Computed values

Task: estimate the result of a mean-field microkinetic model on RPBE//rev-vdW-DF2 (worse than guessing on published processes) for thermal ALD of TiN on N/Ti-terminated TiN(100) from Ti(N(CH3)2)3Cp, then H2, then NH3 (doses: 10 Pa for 2 s then 100 Pa for 10 s then 100 Pa for 10 s, with 5 s purges) (remark: this model missed its lab check; the model lacks some of a nitride's states, so a lack of growth may be false; growth from the precursor alone may be false; the model has no sink for the precursor's carbon, so any that stays limits growth; no growth of TiN; that may be false, as this functional puts deposition too far uphill).
Answer: net per-cycle N growth at 100 °C 0.00 atoms/nm², net per-cycle Ti growth at 100 °C 0.00 atoms/nm², net per-cycle N growth at 200 °C 0.00 atoms/nm², net per-cycle Ti growth at 200 °C 0.00 atoms/nm², net per-cycle N growth at 300 °C 0.00 atoms/nm² and net per-cycle Ti growth at 300 °C 0.00 atoms/nm²

Task: estimate the result of a mean-field microkinetic model on RPBE//rev-vdW-DF2 (worse than guessing on published processes) for a thermal TaI5/NH3 ALD process for TaN on the N-terminated (10-11) face of ε-TaN (doses: 10 Pa for 2 s then 100 Pa for 10 s, with 5 s purges) (remark: this model missed its lab check; the model lacks some of a nitride's states, so a lack of growth may be false; self-limited growth, off the film's composition; the amount may depend on the film's assumed reach).
Answer: net per-cycle N growth at 400 °C 6.3 atoms/nm² and net per-cycle Ta growth at 400 °C 3.9 atoms/nm²